First-principles data

compound & symmetry & system & functional & result \\
\hline
monoclinic Li₅NiMn₂O₈ & C2/m, #12 & temperature: 300, mass of: Li, mass: 2.0 & Boltzmann equation in r2SCAN+U, with Li's mass set to 2 & r2SCAN+U BTE mode-averaged phonon linewidth normalized by frequency at room temperature with mass substitution on one element 8.31 % \\
rhombohedral GdCuO₂ & R3̄m, #166 & temperature: 300, mass of: Gd, mass: 55.9 & Boltzmann equation in r2SCAN+U, with Gd's mass set to 55.9 & r2SCAN+U BTE mode-averaged phonon linewidth normalized by frequency at room temperature with mass substitution on one element 1.60 %; relative coherence contribution to the lattice thermal conductivity at room temperature (BTE, r2SCAN+U, mass of one element modified) 1.00 %; relative contribution of four-phonon processes to the scattering of heat-carrying modes at room temperature, from the r²SCAN+U Boltzmann transport equation with the atomic mass of one element modified 13.0 %; Λ50 at room temperature (phonon BTE, r2SCAN+U, mass of one element changed) 89.2 nm \\
orthorhombic Fe₂Al₂Sb₂O₉ & Pbam, #55 & temperature: 300, mass of: Sb, mass: 209.0 & Boltzmann equation in r2SCAN+U, with Sb's mass set to 209 & r2SCAN+U BTE mode-averaged phonon linewidth normalized by frequency at room temperature with mass substitution on one element 1.37 %; relative coherence contribution to the lattice thermal conductivity at room temperature (BTE, r2SCAN+U, mass of one element modified) 4.31 %; relative contribution of four-phonon processes to the scattering of heat-carrying modes at room temperature, from the r²SCAN+U Boltzmann transport equation with the atomic mass of one element modified 4.6 %; Λ50 at room temperature (phonon BTE, r2SCAN+U, mass of one element changed) 142.4 nm \\
K2NiO2 & I4/mmm & temperature: 300, mass of: O, mass: 64.0 & Boltzmann equation in r2SCAN+U, with O's mass set to 64 & r2SCAN+U BTE mode-averaged phonon linewidth normalized by frequency at room temperature with mass substitution on one element 3.41 %; relative coherence contribution to the lattice thermal conductivity at room temperature (BTE, r2SCAN+U, mass of one element modified) 4.76 %; relative contribution of four-phonon processes to the scattering of heat-carrying modes at room temperature, from the r²SCAN+U Boltzmann transport equation with the atomic mass of one element modified 21.7 %; Λ50 at room temperature (phonon BTE, r2SCAN+U, mass of one element changed) 13.9 nm \\
A-site-ordered perovskite LaCu₃Cr₄O₁₂ & - & temperature: 300, mass of: La, mass: 300.0 & Boltzmann equation in r2SCAN+U, with La's mass set to 300 & r2SCAN+U BTE mode-averaged phonon linewidth normalized by frequency at room temperature with mass substitution on one element 0.60 %; relative contribution of four-phonon processes to the scattering of heat-carrying modes at room temperature, from the r²SCAN+U Boltzmann transport equation with the atomic mass of one element modified 2.1 % \\
Cu11Mn13O32 & R3 & temperature: 300, grain: 50, mass of: Cu, mass: 300.0 & Boltzmann equation in r2SCAN+U, with Cu's mass set to 300 & r2SCAN+U BTE mode-averaged phonon linewidth normalized by frequency at room temperature with mass substitution on one element 2.71 %; relative coherence contribution to the lattice thermal conductivity at room temperature (BTE, r2SCAN+U, mass of one element modified) 29.08 %; relative contribution of four-phonon processes to the scattering of heat-carrying modes at room temperature, from the r²SCAN+U Boltzmann transport equation with the atomic mass of one element modified 10.4 %; Λ50 at room temperature (phonon BTE, r2SCAN+U, mass of one element changed) 51.2 nm \\
monoclinic NiMnSb₂O₆ & C2/c, #15 & temperature: 300, mass of: Sb, mass: 209.0 & Boltzmann equation in r2SCAN+U, with Sb's mass set to 209 & r2SCAN+U BTE mode-averaged phonon linewidth normalized by frequency at room temperature with mass substitution on one element 2.00 %; relative coherence contribution to the lattice thermal conductivity at room temperature (BTE, r2SCAN+U, mass of one element modified) 7.68 %; relative contribution of four-phonon processes to the scattering of heat-carrying modes at room temperature, from the r²SCAN+U Boltzmann transport equation with the atomic mass of one element modified 3.9 %; Λ50 at room temperature (phonon BTE, r2SCAN+U, mass of one element changed) 37.3 nm \\
monoclinic Ni₂Mn₃O₈ & C2/m, #12 & temperature: 300, mass of: Ni, mass: 300.0 & Boltzmann equation in r2SCAN+U, with Ni's mass set to 300 & r2SCAN+U BTE mode-averaged phonon linewidth normalized by frequency at room temperature with mass substitution on one element 0.84 %; relative coherence contribution to the lattice thermal conductivity at room temperature (BTE, r2SCAN+U, mass of one element modified) 1.35 %; relative contribution of four-phonon processes to the scattering of heat-carrying modes at room temperature, from the r²SCAN+U Boltzmann transport equation with the atomic mass of one element modified 3.6 %; Λ50 at room temperature (phonon BTE, r2SCAN+U, mass of one element changed) 175.3 nm \\